compound	symmetry	system	method	remark	E_f [eV/atom]
rubidium sodium tantalum oxide Rb₂NaTa₃O₉	P3̄m1	-	MS2	doubtful: it includes the strain energy of another functional's geometry	-2.70
LaPt2Ga2	P4/nmm	-	PBEsol	-	-0.98
MoNi₇ intermetallic	P6̄m2	-	MS-B86bl	-	0.04
Ti₄RuAu intermetallic	P4/mmm	-	SCAN	doubtful: it includes the strain energy of another functional's geometry	-0.56
CsNa₂AsO₄	I4̄2m	-	MACE-MPA-0+D3(BJ) (machine-learned potential)	-	-1.89
In₆NP₃As₂	Pm	-	r2SCAN	-	-0.25
Nb2MoWO10	P-4m2	-	PBEsol	-	-2.34
GeSb₄S₇	P3̄m1	-	HSE06	doubtful: it includes the strain energy of another functional's geometry	-0.14
Al₅Ga₃As₆Sb₂	Cm	-	HSE06	doubtful: it includes the strain energy of another functional's geometry	-0.46
Te2Se	P63mc	started as Cmc21	r²SCAN+D3(BJ)	-	0.04
C₃H₅Sb₃O₈	Cmc2₁	-	LDA	doubtful: it includes the strain energy of another functional's geometry	-0.81
Ge₃N	Cmmm	-	LAK	doubtful: it includes the strain energy of another functional's geometry	0.49
titanium niobium antimonide Ti₂NbSb	Ama2	-	PET-OMat-S (machine-learned potential)	-	-0.36
Zr3VIn2C2	P3m1	-	r2SCAN	-	-0.71
Sc2OsAg	P4/mmm	-	PBEsol	-	-0.44
cadmium carbodiimide	R3̄m	-	LDA	doubtful: it includes the strain energy of another functional's geometry	-0.16